Compound & Space group & Functional & Result \\
\hline
In2Al2As3Bi & R3m & PBEsol & density 5.405 g/cm³; mean distance to the nearest neighbour 2.566 Å; lattice constant a 4.241 Å; lattice constant c 42.44 Å; mean distance from the Bi site to its 4 nearest neighbours 2.786 Å \\
Ga3PAs2 & I-4m2 & PBE & density 4.749 g/cm³; mean distance to the nearest neighbour 2.443 Å; lattice constant a 4.009 Å; lattice constant c 16.97 Å; mean distance from the Ga site to its 4 nearest neighbours 2.453 Å \\
orthorhombic W$_{2}$In$_{2}$GaC & Amm2, no. 38 & PBEsol & density 10.95 g/cm³; mean distance to the nearest neighbour 2.508 Å; lattice constant a 2.919 Å; lattice constant b 2.842 Å; lattice constant c 24.83 Å; mean distance from the Ga site to its 2 nearest neighbours 2.710 Å \\
orthorhombic BaCaTi$_{2}$O$_{6}$ & Amm2, no. 38 & PBEsol & density 5.048 g/cm³; mean distance to the nearest neighbour 2.024 Å; lattice constant a 7.782 Å; lattice constant b 5.561 Å; lattice constant c 5.611 Å; mean distance from the Ca site to its 12 nearest neighbours 2.747 Å \\